{"compound": "ScInTe3", "space_group": "Cmc21", "system": "Zr on Sc's site, in the growth that favours it most", "method": "r2SCAN+rVV10 with HSE06 band edges", "formation energy E_f of the defect with charge +1 for a Fermi level at the top of the valence band [eV]": 0.09, "formation energy E_f of the defect with charge 0 for a Fermi level at the top of the valence band [eV]": 0.98}
{"compound": "Ag2SnSeS2", "space_group": "#36", "system": "interstitial hydrogen atom (H_i), optimal growth conditions for forming the defect", "method": "r2SCAN+rVV10 with HSE06 band edges", "remark": "further charges may be stable", "formation energy E_f of the defect with charge +1 for a Fermi level at the top of the valence band [eV]": 0.35, "formation energy E_f of the defect with charge -1 for a Fermi level at the top of the valence band [eV]": 2.35}
{"compound": "molybdenite (molybdenum disulphide)", "space_group": "#194", "system": "interstitial cobalt atom (Co_i), optimal growth conditions for forming the defect", "method": "r2SCAN+rVV10 with HSE06 band edges", "formation energy E_f of the defect with charge +2 for a Fermi level at the top of the valence band [eV]": 0.76, "formation energy E_f of the defect with charge +1 for a Fermi level at the top of the valence band [eV]": 0.57, "formation energy E_f of the defect with charge 0 for a Fermi level at the top of the valence band [eV]": 1.16, "formation energy E_f of the defect with charge -1 for a Fermi level at the top of the valence band [eV]": 2.02}
{"compound": "Sn2TeSe6", "space_group": "#12", "system": "antisite selenium on the tin sublattice (SeSn), optimal growth conditions for forming the defect", "method": "r2SCAN+rVV10 with HSE06 band edges", "remark": "further charges may be stable", "formation energy E_f of the defect with charge 0 for a Fermi level at the top of the valence band [eV]": 0.62}
{"compound": "wurtzite-stannite copper zinc germanium sulfide", "system": "substitutional antimony impurity at the germanium site (SbGe), optimal growth conditions for forming the defect", "method": "r2SCAN with HSE06 band edges", "formation energy E_f of the defect with charge +1 for a Fermi level at the top of the valence band [eV]": 0.90, "formation energy E_f of the defect with charge 0 for a Fermi level at the top of the valence band [eV]": 1.60, "formation energy E_f of the defect with charge -1 for a Fermi level at the top of the valence band [eV]": 2.75}
{"compound": "KNa2P3O9", "space_group": "#2", "system": "oxygen monovacancy (VO), 2i, frac. coords. 0.26 0.58 0.87, growth conditions minimizing the defect's E_form", "method": "r2SCAN with HSE06 band edges", "remark": "further charges may be stable; From another starting structure this defect rearranged the whole cell, so a lower form exists, its energies are upper limits, and its levels may be wrong", "formation energy E_f of the defect with charge +2 for a Fermi level at the top of the valence band [eV]": -2.67, "formation energy E_f of the defect with charge +1 for a Fermi level at the top of the valence band [eV]": -1.04, "formation energy E_f of the defect with charge 0 for a Fermi level at the top of the valence band [eV]": 0.93}
{"compound": "Ti2SnO6", "space_group": "#162", "system": "substitutional iron impurity at the tin site (FeSn), optimal growth conditions for forming the defect", "method": "r2SCAN with HSE06 band edges", "remark": "further charges may be stable", "formation energy E_f of the defect with charge -2 for a Fermi level at the top of the valence band [eV]": 5.63}
{"compound": "YWN3", "space_group": "#11", "system": "nitrogen monovacancy (VN), Wyckoff position 2e at (0.56, 0.25, 0.66), chemical potentials fixed by the host's decomposition products", "method": "r2SCAN with HSE06 band edges", "remark": "further charges may be stable", "formation energy E_f of the defect with charge +3 for a Fermi level at the top of the valence band [eV]": -2.98, "formation energy E_f of the defect with charge +2 for a Fermi level at the top of the valence band [eV]": -1.50, "formation energy E_f of the defect with charge +1 for a Fermi level at the top of the valence band [eV]": 0.09}